Computed values

[r2SCAN] 4H-silicon carbide, (O_C–S_C) defect complex, polytype 4H, defect charge +1, local symmetry C1 (remark: may depend on the cell's size and k-points): mean separation of the defect's oxygen atom from 2 neighbouring silicon atoms = 1.788 Å, net spin magnetic moment = 1 μ_B
[r2SCAN on HSE06 geometries] ZB gallium arsenide, (N_As–V_Ga) defect complex, charge -1, spin 1, about Cs symmetry, nucleus: Ga with 4 As at 2.46 to 2.49 Å, 4.5 Å from the atom with the most spin, mean of 2 alike: spin density integrated over the atom's Voronoi cell = 0.033 electrons
[r2SCAN] TiN (Fm-3m), Ag migration by the vacancy mechanism, on N's site, paired with a vacancy of N (remark: not checked against measurements): binding energy of the solute–vacancy pair (positive values mean binding) = 0.04 eV
[r2SCAN] InGaZnO4 with an amorphous structure, Zn atom (bonded to 4 O; 2.94 Å from the defect) at an O vacancy holding one H (charge +1; as H on metal; the missing O was bonded to 1 In, 1 Ga and 1 Zn; nearest metals Ga at 2.0 Å, Zn at 2.0 Å, In at 2.5 Å, Zn at 3.2 Å and In at 3.4 Å) (remark: such values missed their lab check; a learned potential made the glass; the sign means little, as η is near 1): C_Q(⁶⁷Zn) = -19.9 MHz, quadrupole asymmetry parameter η = 0.94
[transition-state theory on r2SCAN+rVV10] H-saturated Ge(100)-(2×1) dimer surface, one H per dimer atom, reaction Ge-H* + HfCl4 → Ge-HfCl3* + HCl (ligand exchange on a hydrogen-ended surface), slab model with a 1.28 nm² lateral cell (remark: not checked against measurements; the products lie above the transition state): log10 k_ads→TS (k in s⁻¹) at 300 °C = 0.4, log10 k_ads→TS (k in s⁻¹) at 400 °C = 2.3
[r2SCAN] zinc-blende-type GaN alloyed with Ca and Nb at cation fractions of 4.17% and 2.08%, respectively, zero stress, one Ga45Ca2NbN48 special quasirandom structure (SQS) (remark: not checked against measurements): lattice constant a = 4.538 Å
[harmonic transition-state theory on r2SCAN+rVV10//rev-vdW-DF2] *C2H5 + *O → *CH3CH + *OH on Ni(111) (remark: the same calculation in rev-vdW-DF2 missed its lab check on barriers): log10 of the forward rate constant in site⁻¹ s⁻¹ at 200 °C and unit coverages = 1.9, log10 of the forward rate constant in site⁻¹ s⁻¹ at 300 °C and unit coverages = 3.9, log10 of the forward rate constant in site⁻¹ s⁻¹ at 400 °C and unit coverages = 5.3, log10 of the site-normalized backward rate constant in s⁻¹ at unit coverages, 300 °C = 2.5
[r2SCAN+rVV10] t-ZrO2 (P42/nmc), lattice-matched to the polar phase's (001) plane under -2% biaxial strain, in its own preferred orientation by energy: mean Zr charge state from Bader partitioning, positive for electron loss = 2.70 e, mean O charge state from Bader partitioning, positive for electron loss = -1.35 e
[r2SCAN with semicore states] amorphous Ga2O3, O atom (bonded to 3 Ga at 1.83 to 1.98 Å) (the lower in coupling of 2 such), defect-free, quenched sample 1 (remark: such values missed their lab check; a learned potential made the glass): C_Q(¹⁷O) = 5.51 MHz
[r2SCAN on r2SCAN+rVV10 geometries] clean RuAl(110) surface, F atom (in F4W; bonded to W; one of 2 alike) of reacted WF6 (split into F4W (on Al and Ru) and 2 × F (on Al and Ru)), areal coverage of 1.00 per square nanometer (remark: other products may be lower): ground-state Bader charge of F = -0.63 e, Bader atomic charge q(F) in the core-hole final state, hole charge counted = 0.01 e, change in adsorbate Bader electron population from the ground state to the core-hole state (overestimates electron transfer) = 0.77, CLS_max − CLS_min for F 1s over like atoms (initial state) = 0.21 eV
[ωB97M-V without VV10//ωB97X-D3(BJ)] gaseous GaMe2(NSi2H6), name: (disilylamido)dimethylgallium (remark: not checked against measurements): mean static electronic polarizability ⟨α⟩ = 16.8 Å^3
[ωB97X-D3(BJ)] gaseous MoO2Cl(OMe)⁺, doublet, cation of: chloro(methoxo)dioxomolybdenum: ∠(O–Mo–O)_max = 107 °
[r2SCAN+rVV10] β-Si3N4(0001) covered with NH2 (6.0 nm⁻²) and NH (6.0 nm⁻²), band of the N-C stretch of CH3 bonded to N (mixed with the C-C stretch of CH3 bonded to C; the 2nd highest in wavenumber of 3 such; one mode per cell) at the reacting site after the step N-H* + Hf(NEtMe)4 → N-Hf(NEtMe)3* + HNEtMe, computational cell 1.5 nm² in area (remark: not checked against measurements; the product may have lower forms): infrared band strength per cell for out-of-plane polarisation = 6.6 km/mol
[DD-r2SCAN + one-dimensional multiphonon theory with HSE06 coupling] alpha-quartz silica, Ge_Si, spin-polarized, total moment 0 μB at charge state 0 and 1 μB at charge state -1 (remark: the same atoms are lower as another defect; one vibration describes it poorly; from an extrapolated curve; such values missed their lab check badly, and real capture can be far faster): direct MPE electron capture cross section at 300 K (initial charge 0) = 3.9e-17 cm²
[HSE06 on r2SCAN+rVV10 geometries] h-BN-like Al0.75Sc0.25N with 8.33% B substitution on the cation sublattice, layers constrained to be planar, in-plane cell vectors of the wurtzite phase's (0001) plane scaled by -3% biaxial strain, one special quasi-random Al32Sc12B4N48 cell (remark: not checked against measurements): E_VBM − E_VBM(wurtzite film), aligned at the anions = -0.05 eV, conduction band offset (this phase's CBM minus the wurtzite film's, aligned on the anions) = -0.23 eV
[r2SCAN-D4/SMD//B3LYP-D4 with 12 explicit outer waters] the aqueous equilibrium [VO2(H2O)4]⁺ ⇌ [VO(OH)3] + 2 H2O + H⁺ (remark: the same calculation in ωB97M-V/SMD missed its lab check; the method's mean absolute error on like measurements is 2.6 log units): ionisation constant pKa at 25 °C = -2.3
[PBE0-D3(BJ)/SMD//B3LYP-D4 with no outer waters] aqueous conversion of [TiOF2(OH)2]²⁻ (distorted square pyramidal, singlet) to [TiF2(OH)4]²⁻ (octahedral, singlet), mass-balanced with liquid-phase water (remark: not checked against measurements): ΔG° at 25 °C = 23.0 kJ/mol
[rev-vdW-DF2] CH3C adlayer on the Mo(111) surface, slab area 1.2 × 10⁻¹⁴ cm² per cell: work function at a coverage of 4.2 per nm² = 3.33 eV, adsorbate Bader charge, averaged over the adlayer, at 4.2 adsorbates/nm² = -1.06 e, work function at a coverage of 5.8 per nm² = 2.95 eV, adsorbate Bader charge, averaged over the adlayer, at 5.8 adsorbates/nm² = -1.06 e, work function at a coverage of 6.7 per nm² = 3.05 eV, adsorbate Bader charge, averaged over the adlayer, at 6.7 adsorbates/nm² = -1.00 e
[r2SCAN-D4/SMD//B3LYP-D4 with 12 explicit outer waters] the aqueous equilibrium [Ru(C2H7O7P2)(H2O)5]²⁺ ⇌ [Ru(C2H6O7P2)(H2O)4]⁺ + H2O + H⁺, ligand, in any protonation state: 1-hydroxyethane-1,1-diphosphonate (remark: the same calculation in ωB97M-V/SMD missed its lab check; the method's mean absolute error on like measurements is 2.6 log units): ionisation constant pKa at 25 °C = -3.0
[B2GP-PLYP-D3(BJ)//ωB97X-D3(BJ)] gas-phase dissociative electron attachment e⁻ + InH2(SMe) → InH2 + SMe⁻ (remark: not checked against measurements): 0 K thermochemical threshold energy = 1.40 eV
[rev-vdW-DF2//r2SCAN+rVV10] BCl3 adsorbed on amorphous HfO2 with 6.7 OH per nm², coverage 0.84 per nm², intact (remark: not checked against measurements; one small patch, and a learned potential made the glass; a bond of the surface opens): energy of adsorption, negative when adsorption is favorable = -1.99 eV
[PBEsol ΔSCF on HSE06 geometries] SiO2/Si(001) (model 3), added P atom (bonded to 3 Si at 2.24 to 2.30 Å; 0.8 Å into the Si from the interface) at a Si dangling bond (backed by three Si, a centre of the Pb family) with P in place of the Si (charge 0; 0.8 Å into the Si from the interface) in a stack (remark: atoms' shifts narrowly missed their lab check; one small model of the interface): depth of the P 2p3/2 core level below the Si valence band maximum, calibrated using one measured XPS peak = 128.77 eV
[transition-state theory on optB88-vdW//r2SCAN+rVV10] bare Cu(111), reaction [C6H5N]H* + SiH3(NiPr2) → [C6H5N]SiH3* + HNiPr2 (SiH3(NiPr2) = (diisopropylamino)silane) at a full inhibitor layer of aniline (bound by aniline → C6H6N* + ½ H2; 5.4 per nm²), 1.48 nm² cell, gas at 10 Pa (remark: not checked against measurements; from a constrained structure, not a true saddle; with estimated vibrations): decadic logarithm of the rate coefficient in s⁻¹ for reaction out of the adsorbed state at 250 °C = -52.3
[ωB97M-V//ωB97X-D3(BJ)] gaseous Ga(vinyl), name: vinylgallium: C 2p weight in the hole orbital created by vertical ionization = 30 %, Ga 4s weight in the hole orbital created by vertical ionization = 28 %, Ga 4p weight in the hole orbital created by vertical ionization = 26 %, H 1s weight in the hole orbital created by vertical ionization = 7 %, C 2s weight in the hole orbital created by vertical ionization = 6 %, hole-orbital weight outside the occupied free-atom shells (vertical ionization) = 4 %
[ωB97X-D3(BJ)] the gas-phase abstraction WCl6 + SiH3 → WCl5 + SiH3Cl: reacting W-Cl bond length in reactant 1 = 2.27 Å, first-reactant Mayer bond order for the W–Cl bond that undergoes reaction = 1.17, Hirshfeld partial charge on the W atom of the first reactant = 0.57 e
[HSE06 on r2SCAN geometries] amorphous In-Ga oxide (In:Ga = 1:5), O atom (neighbours Ga at 1.81 Å (which has 3 O), Ga at 2.07 Å (5 O), In at 2.29 Å (6 O); 2.25 Å from the defect) at an O vacancy (charge +1; the missing O was bonded to 3 Ga; nearest metals Ga at 1.2 Å, Ga at 1.8 Å, Ga at 3.3 Å, Ga at 3.6 Å and Ga at 3.6 Å) (remark: a learned potential made the glass; this form is never the stable one in HSE06): N_s↑ − N_s↓ in the atom's PAW sphere = 0.004 electrons, atomic p spin population (PAW sphere) = 0.045 electrons
[LAK on r2SCAN geometries] SnO2 (P42/mnm) doped on the Sn site at an atomic ratio P/(P+Sn) of 4.17% (1.1×10²¹ cm⁻³), periodic neutral impurities, r2SCAN lattice of the undoped host, spin-orbit coupling neglected (remark: the same calculation in HSE06 missed its lab check): increase in the optical gap ΔE_g,opt (undoped host, rigid bands, equal electron density) = 1.445 eV, optical effective mass of the undoped host in the rigid-band approximation at the same electron concentration = 0.408 m₀, unscreened free-carrier plasma energy from rigid filling of the undoped host's conduction bands to the same electron concentration = 1.97 eV
[CCSD(T)//ωB97X-D3(BJ)] the gas-phase ion-pair formation e⁻ + TeH(NCO) → TeH⁺ + NCO⁻ + e⁻ (remark: not checked against measurements): 0 K thermochemical threshold energy = 7.84 eV
[r2SCAN] scandium trialuminide (Pm-3m), free-standing 1.89 nm thick (111) film, 8-atomic-layer slab, ordered F adsorption on the top side at a coverage of 3.5 × 10¹⁴ atoms/cm², conduction along [10-1] at 300 K (remark: not checked against measurements): ballistic Landauer conductance per unit width at μ − E_F = -0.2 eV = 9.26 G₀/nm, ballistic Landauer conductance per unit width at μ − E_F = -0.1 eV = 8.30 G₀/nm, ballistic Landauer conductance per unit width at μ − E_F = +0.1 eV = 8.39 G₀/nm, ballistic Landauer conductance per unit width at μ − E_F = +0.2 eV = 8.53 G₀/nm
[transition-state theory on ωB97M(2)//PBE0-D3(BJ)] gas-phase reaction Ir(Me-amd)(cod) + NH3 → Ir(NH2)(cod) + HMe-amd, Me-amd: N,N'-dimethylacetamidinato, cod: 1,5-cyclooctadiene (remark: not checked against measurements; the saddle lies below the separated products; a species has a lower, rearranged form; the reactants first form a complex; the barrier from the reactants' complex may be much higher): log10(k′/s⁻¹), with k′ the pseudo-first-order rate constant at 100 Pa co-reactant and 200 °C = -9.3, log10(k′/s⁻¹), with k′ the pseudo-first-order rate constant at 100 Pa co-reactant and 300 °C = -6.0, log10(k′/s⁻¹), with k′ the pseudo-first-order rate constant at 100 Pa co-reactant and 400 °C = -3.7
[PBEsol] 3-atom Ir cluster on Si(100)-(2×1):F with one F on each dimer atom, minimum-energy geometry found, adsorbate–surface reaction allowed (remark: the same calculation in r2SCAN+rVV10 missed its lab check; an atom lies within the surface; may include a change of the surface itself; it reacts with the surface, and a lower structure may well be missing): binding energy per atom relative to isolated adatoms (positive = bound) = 0.95 eV
[r2SCAN-D4//ωB97X-D3(BJ)] the gas-phase dissociative ionization e⁻ + dmbd → CH3C(CH2)C(CH2)2⁺ + H + 2 e⁻, parent molecule: 2,3-dimethyl-1,3-butadiene: 0 K thermochemical threshold energy = 11.55 eV